Task: estimate the DD-r2SCAN result for Be on Al's site next to Li on Al's site in wurtzite AlN (space group P63mc) (in its lowest form at each charge) (remark: the spin is unsure; not checked against measurements).
Answer: relaxation volume ΔV_rel of the 0 charge state 0.6 Å^3, biaxial strain coefficient of the formation energy, (001) plane, tensile strain positive, charge state q = 0 -19 meV/%, strain sensitivity of the defect formation energy under [100] uniaxial tensile stress, signed minimum over orientations (q = 0) -11 meV/% and strain derivative of the defect formation energy for uniaxial stress along [100] (tensile strain positive), charge state 0, maximum over defect orientations -2 meV/%

Q: What does DD-r2SCAN give for a substitutional niobium dopant (Nb_Ge) in diamond-cubic Ge (space group Fd-3m, No. 227) (in its lowest form at each charge)?
A: The relaxation volume (charge state -1, electron reservoir at the VBM) is 10.7 Å^3, the relaxation volume for q = -1, EF at the CBM is 2.9 Å^3, the dE_f/dε_∥ ((001) biaxial strain, tension positive, charge state -1, EF = E_VBM) is -64 meV/% and the slope of defect formation energy vs. tensile strain, uniaxial stress along [110], charge -1, Fermi level at the valence band edge is -31 meV/%.

Task: estimate the HSE06 result for a hydrogen interstitial (H_i) in cubic Sc2O3 (space group Ia-3, No. 206) (in the lowest form on its migration path) (remark: a rival form or path lies close; not checked against measurements).
Answer: relaxation volume (charge state -1, electron reservoir at the VBM) 3.7 Å^3 and relaxation volume for q = -1, EF at the CBM 2.4 Å^3

Task: estimate the r2SCAN result for the complex formed by a carbon substitutional on oxygen and a scandium substitutional on hafnium (C_O–Sc_Hf) in HfZrO4 (space group Pc, No. 7) (an ordered alloy, in its lowest form at each charge) (remark: the spin is unsure; not checked against measurements).
Answer: relaxation volume (charge state +1, electron reservoir at the VBM) 3.6 Å^3, relaxation volume for q = +1, EF at the CBM 5.7 Å^3, dE_f/dε_∥ ((001) biaxial strain, tension positive, charge state +1, EF = E_VBM) -57 meV/% and slope of defect formation energy vs. tensile strain, uniaxial stress along [100], charge +1, Fermi level at the valence band edge 21 meV/%

Task: estimate the HSE06 result for the complex formed by a substitutional aluminum dopant and a substitutional selenium dopant (Al_Si–Se_Si) in diamond cubic Si (space group Fd-3m, No. 227) (in its lowest form at each charge).
Answer: relaxation volume ΔV_rel of the 0 charge state 8.6 Å^3, biaxial strain coefficient of the formation energy, (001) plane, tensile strain positive, charge state q = 0 -66 meV/%, strain sensitivity of the defect formation energy under [110] uniaxial tensile stress, signed minimum over orientations (q = 0) -49 meV/% and strain derivative of the defect formation energy for uniaxial stress along [110] (tensile strain positive), charge state 0, maximum over defect orientations -13 meV/%

Q: What does HSE06 give for a platinum interstitial (Pt_i) in quartz-type GeO2 (in the lowest form on its migration path) (remark: a rival form or path lies close; not checked against measurements)?
A: The relaxation volume (charge state +2, electron reservoir at the VBM) is 3.5 Å^3 and the relaxation volume for q = +2, EF at the CBM is 21.5 Å^3.

Task: estimate the HSEsol result for Be on Si's site next to Ga on Si's site in 4H-SiC (space group P63mc) (in its lowest form at each charge) (remark: the pair may not be bound; not checked against measurements).
Answer: relaxation volume (charge state -2, electron reservoir at the VBM) 3.8 Å^3, relaxation volume for q = -2, EF at the CBM 3.1 Å^3, dE_f/dε_∥ ((001) biaxial strain, tension positive, charge state -2, EF = E_VBM) -3 meV/%, strain derivative of the defect formation energy for uniaxial stress along [100] (tensile strain positive), charge state -2, EF at the VBM, minimum over defect orientations -34 meV/% and formation energy change per unit tensile strain under [100] uniaxial stress, highest value over orientations, q = -2, EF at the valence band maximum 47 meV/%

Q: What does HSE06 give for Zn on Ga's site next to a vacancy of As in CuAu-I ordered InGaAs2 (space group P-4m2) (an ordered alloy, in its lowest form at each charge) (remark: not checked against measurements)?
A: The relaxation volume (charge state +2, electron reservoir at the VBM) is 24.1 Å^3, the relaxation volume for q = +2, EF at the CBM is 57.4 Å^3, the dE_f/dε_∥ ((001) biaxial strain, tension positive, charge state +2, EF = E_VBM) is -176 meV/%, the formation energy change per unit tensile strain under uniaxial stress along [100] (tetragonal axes), lowest value over orientations, q = +2, EF at the valence band maximum is -112 meV/% and the max ∂E_form/∂ε for uniaxial stress along tetragonal [100], tension positive, maximum taken over orientations, charge state q = +2, εF = VBM is -60 meV/%.

Q: What does HSE06 give for the complex formed by a sulfur substitutional on oxygen and a missing oxygen atom (S_O–v_O) in A-La2O3 (in the lowest form on its migration path) (remark: not checked against measurements)?
A: The relaxation volume (charge state +2, electron reservoir at the VBM) is 21.8 Å^3 and the relaxation volume for q = +2, EF at the CBM is 23.4 Å^3.

Q: What does r2SCAN give for the complex formed by a phosphorus substitutional on nitrogen and interstitial gallium (P_N–Ga_i) in alpha-GaN (in its lowest form at each charge) (remark: not checked against measurements)?
A: The relaxation volume (charge state +3, electron reservoir at the VBM) is 29.5 Å^3, the relaxation volume for q = +3, EF at the CBM is 46.7 Å^3, the dE_f/dε_∥ ((001) biaxial strain, tension positive, charge state +3, EF = E_VBM) is -626 meV/%, the strain derivative of the defect formation energy for uniaxial stress along [100] (tensile strain positive), charge state +3, EF at the VBM, minimum over defect orientations is -225 meV/% and the formation energy change per unit tensile strain under [100] uniaxial stress, highest value over orientations, q = +3, EF at the valence band maximum is -204 meV/%.

Q: What does r2SCAN give for diffusion of interstitial phosphorus in TiSi2 (space group Cmcm, No. 63) (at rest P takes a site of Si and pushes that atom out, at the highest saddle for diffusion in three dimensions, P next to 5 Si and 4 Ti, host Si displaced off the lattice sites) (remark: rough, from a coarse k-mesh)?
A: The relaxation volume is 18.8 Å^3.

Q: What does r2SCAN give for the complex formed by a carbon interstitial and a missing titanium atom (C_i–v_Ti) in Ti5Si3 (space group P63/mcm, No. 193) (vacancy on the 4d Ti site) (remark: only metastable, as the same atoms are lower as a pair)?
A: The relaxation volume V_rel calculated with a supercell of 192 lattice sites is -1.7 Å^3, the shortest defect–Si distance is 1.84 Å and the d(C–vac) is 1.71 Å.

Task: estimate the r2SCAN result for the complex formed by a germanium substitutional on aluminum and a missing aluminum atom (Ge_Al–v_Al) in α-Al2O3 (in its lowest form at each charge) (remark: not checked against measurements).
Answer: relaxation volume (charge state -2, electron reservoir at the VBM) 4.8 Å^3, relaxation volume for q = -2, EF at the CBM -11.1 Å^3, dE_f/dε_∥ ((001) biaxial strain, tension positive, charge state -2, EF = E_VBM) -220 meV/% and slope of defect formation energy vs. tensile strain, uniaxial stress along [100], charge -2, Fermi level at the valence band edge -78 meV/%

Q: What does r2SCAN give for a ruthenium substitutional on tantalum (Ru_Ta) in rock-salt TaC (remark: not checked against measurements)?
A: The relaxation volume is -1.5 Å^3, the slope of the defect formation energy versus biaxial strain in the (001) plane (tensile positive) is 51 meV/% and the slope of defect formation energy vs. axial tensile strain, uniaxial stress in the [100] direction is 22 meV/%.

Task: estimate the DD-r2SCAN result for the complex formed by a zirconium substitutional on yttrium and a missing oxygen atom (Zr_Y–v_O) in cubic Y2O3 (space group Ia-3, No. 206) (in its lowest form at each charge) (remark: not checked against measurements).
Answer: relaxation volume ΔV_rel of the 0 charge state -2.9 Å^3

Q: What does DD-r2SCAN give for the complex formed by a phosphorus substitutional on silicon and a sulfur substitutional on oxygen (P_Si–S_O) in quartz (SiO2) (space group P3221, No. 154) (in its lowest form at each charge) (remark: not checked against measurements)?
A: The relaxation volume (charge state +1, electron reservoir at the VBM) is 8.8 Å^3, the relaxation volume for q = +1, EF at the CBM is 29.5 Å^3, the dE_f/dε_∥ ((001) biaxial strain, tension positive, charge state +1, EF = E_VBM) is -35 meV/%, the strain derivative of the defect formation energy for uniaxial stress along [100] (tensile strain positive), charge state +1, EF at the VBM, minimum over defect orientations is -37 meV/% and the formation energy change per unit tensile strain under [100] uniaxial stress, highest value over orientations, q = +1, EF at the valence band maximum is 15 meV/%.

Task: estimate the HSEsol result for a scandium substitutional on tin (Sc_Sn) in tetragonal rutile SnO2 (in its lowest form at each charge) (remark: not checked against measurements).
Answer: relaxation volume (charge state -1, electron reservoir at the VBM) 2.3 Å^3, relaxation volume for q = -1, EF at the CBM -6.3 Å^3, dE_f/dε_∥ ((001) biaxial strain, tension positive, charge state -1, EF = E_VBM) -46 meV/% and slope of defect formation energy vs. tensile strain, uniaxial stress along [100], charge -1, Fermi level at the valence band edge -9 meV/%

Task: estimate the DD-r2SCAN result for Cd on In's site next to a vacancy of P in zinc-blende InP (space group F-43m) (in its lowest form at each charge).
Answer: relaxation volume (charge state +2, electron reservoir at the VBM) 22.7 Å^3, relaxation volume for q = +2, EF at the CBM 50.8 Å^3, dE_f/dε_∥ ((001) biaxial strain, tension positive, charge state +2, EF = E_VBM) -92 meV/%, strain derivative of the defect formation energy for uniaxial stress along [110] (tensile strain positive), charge state +2, EF at the VBM, minimum over defect orientations -54 meV/% and formation energy change per unit tensile strain under [110] uniaxial stress, highest value over orientations, q = +2, EF at the valence band maximum -36 meV/%

Task: estimate the HSE06 result for a vacancy of Te in ZnTe (space group F-43m) (in its lowest form at each charge) (remark: not checked against measurements).
Answer: relaxation volume ΔV_rel of the 0 charge state -12.8 Å^3, biaxial strain coefficient of the defect formation energy ((001) plane, tensile positive), lowest value over all orientations, charge state 0 15 meV/%, upper bound over defect orientations of the formation energy change per unit tensile biaxial strain in the (001) plane, defect charge 0 75 meV/%, strain sensitivity of the defect formation energy under [110] uniaxial tensile stress, signed minimum over orientations (q = 0) -1 meV/% and strain derivative of the defect formation energy for uniaxial stress along [110] (tensile strain positive), charge state 0, maximum over defect orientations 75 meV/%

Task: estimate the r2SCAN result for a fluorine interstitial (F_i) in zinc-blende CdTe (space group F-43m, No. 216) (in the lowest form on its migration path) (remark: not checked against measurements).
Answer: relaxation volume (charge state -1, electron reservoir at the VBM) -2.1 Å^3 and relaxation volume for q = -1, EF at the CBM -14.8 Å^3

Q: What does r2SCAN give for N on O's site next to N on O's site in monoclinic ZrO2 (space group P21/c) (in its lowest form at each charge) (remark: the spin is unsure; not checked against measurements)?
A: The relaxation volume (charge state +2, electron reservoir at the VBM) is 4.4 Å^3 and the relaxation volume for q = +2, EF at the CBM is 4.6 Å^3.

Q: What does HSE06 give for a silver interstitial (Ag_i) in zircon-type HfSiO4 (in the lowest form on its migration path) (remark: a rival form or path lies close; not checked against measurements)?
A: The relaxation volume ΔV_rel of the 0 charge state is 15.1 Å^3.

Q: What does r2SCAN give for S on O's site next to S on O's site in β-Ga2O3 (space group C2/m) (in its lowest form at each charge) (remark: the pair may not be bound; not checked against measurements)?
A: The relaxation volume ΔV_rel of the 0 charge state is 22.5 Å^3, the biaxial strain coefficient of the formation energy, (001) plane, tensile strain positive, charge state q = 0 is -221 meV/% and the strain derivative of the defect formation energy under uniaxial tension along [100], charge state 0 is -4 meV/%.

Q: What does r2SCAN give for diffusion of interstitial fluorine in TiC (space group Fm-3m, No. 225) (at rest F takes a site of C and pushes that atom out, at the highest saddle for diffusion in three dimensions, F next to 1 C and 3 Ti, host C displaced off the lattice sites) (remark: rough, from a coarse k-mesh)?
A: The relaxation volume is 13.2 Å^3.

Q: What does HSE06 give for the complex formed by a substitutional nitrogen dopant and a substitutional tin dopant (N_C–Sn_C) in cubic diamond (C) (in its lowest form at each charge)?
A: The relaxation volume ΔV_rel of the 0 charge state is 17.7 Å^3, the biaxial strain coefficient of the defect formation energy ((001) plane, tensile positive), lowest value over all orientations, charge state 0 is -992 meV/%, the upper bound over defect orientations of the formation energy change per unit tensile biaxial strain in the (001) plane, defect charge 0 is -754 meV/%, the strain sensitivity of the defect formation energy under [110] uniaxial tensile stress, signed minimum over orientations (q = 0) is -570 meV/% and the strain derivative of the defect formation energy for uniaxial stress along [110] (tensile strain positive), charge state 0, maximum over defect orientations is -351 meV/%.

Task: estimate the r2SCAN result for Ba on Hf's site next to Nb on Hf's site in monoclinic HfO2 (space group P21/c) (in its lowest form at each charge) (remark: not checked against measurements).
Answer: relaxation volume (charge state -1, electron reservoir at the VBM) 16.6 Å^3, relaxation volume for q = -1, EF at the CBM 15.8 Å^3, dE_f/dε_∥ ((001) biaxial strain, tension positive, charge state -1, EF = E_VBM) -357 meV/% and slope of defect formation energy vs. tensile strain, uniaxial stress along [100], charge -1, Fermi level at the valence band edge -150 meV/%

Q: What does r2SCAN give for a chromium substitutional on gallium (Cr_Ga) in ZB GaAs (in its lowest form at each charge)?
A: The relaxation volume (charge state -1, electron reservoir at the VBM) is 2.7 Å^3, the relaxation volume for q = -1, EF at the CBM is -15.0 Å^3, the minimum dE_f/dε over defect orientations for biaxial tensile strain in the (001) plane, q = -1, EF at the VBM is -75 meV/%, the biaxial strain coefficient of the defect formation energy ((001) plane, tensile positive), highest value over all orientations, charge state -1, Fermi energy at the valence-band edge is 16 meV/%, the strain derivative of the defect formation energy for uniaxial stress along [110] (tensile strain positive), charge state -1, EF at the VBM, minimum over defect orientations is -37 meV/% and the formation energy change per unit tensile strain under [110] uniaxial stress, highest value over orientations, q = -1, EF at the valence band maximum is 8 meV/%.

Q: What does r2SCAN give for interstitial O in TiTaN2 (space group I41/amd) (most stable site, O next to 2 Ti and 2 Ta and 4 N) (remark: the real crystal is probably full of vacancies, unlike this ideal one; rough, from a coarse k-mesh)?
A: The relaxation volume is 12.4 Å^3.

Task: estimate the r2SCAN result for the titanium–vacancy pair (Ti_Nb–v_Nb) in bcc Nb (in the lowest form on its migration path) (remark: a rival form or path lies close; the same calculation in PBEsol missed its lab check).
Answer: relaxation volume -8.8 Å^3

Q: What does r2SCAN give for diffusion of interstitial bromine in TiAl3 (space group I4/mmm, No. 139) (at rest Br takes a site of Al and pushes that atom out, at the highest saddle for diffusion in three dimensions, Br next to 4 Al and 2 Ti, host Al displaced off the lattice sites) (remark: rough, from a coarse k-mesh)?
A: The relaxation volume is 32.6 Å^3.

Task: estimate the r2SCAN (VASP) result for substitutional Sn solute on the Ag site at a coherent (111) twin boundary in Ag (space group Fm-3m, No. 225).
Answer: V_rel (far from the fault) 0.8 Å^3

Task: estimate the r2SCAN result for a substitutional tin dopant (Sn_Ta) in body-centered cubic Ta (remark: the same calculation in PBEsol missed its lab check).
Answer: relaxation volume 3.0 Å^3, slope of the defect formation energy versus biaxial strain in the (110) plane (tensile positive) -36 meV/% and slope of defect formation energy vs. axial tensile strain, uniaxial stress in the [100] direction -9 meV/%